First-principles data

Formula, Symmetry, System, Functional, Result
Pb3Cd2Se2Te3, Cm, on the lattice of Cd2Hg3Se2Te3, BLYP, computed minimum vertical band gap 0.919 eV
Ni9Fe2Mn, P-3m1, +3% biaxial strain in the (0001) plane, GGA-PBE, out-of-plane strain ε_⊥ for the (0001) orientation -1.642 %